First-principles data

[r²SCAN+rVV10] otherwise unpassivated GaN(10-10) surface, reaction Al(CH3)2* + H* → AlCH3* + CH4(g) (elimination from an adsorbed fragment; the group's CH3 leaves with the other site's H) at two bonded surface atoms (Ga-H and N-Al(CH3)2), 1.32 nm² surface cell (remark: not checked against measurements; the initial surface has a lower form; the surface rearranged as it relaxed): reaction energy (to the separated products) = 1.02 eV, reaction energy (to the adsorbed products, before desorption) = 0.74 eV